{"formula": "K2Cd2STeSe", "sg": "Cm", "xc": "HSE06", "remark": "doubtful: it includes the strain energy of another functional's geometry", "mixing enthalpy with respect to C2/m K2Cd2STe2 and C2/m K2Cd2SSe2 [meV/atom]": 5.955}